Calculated properties

Crystal  Symmetry  Functional  Remark  Enthalpy of mixing ΔH_mix from the Amm2 end members Ta2NbAsO10 and Sb2NbAsO10 [meV atom⁻¹]
TaSbNbAsO10  Amm2  PBE0  doubtful: it includes the strain energy of another functional's geometry  -1.676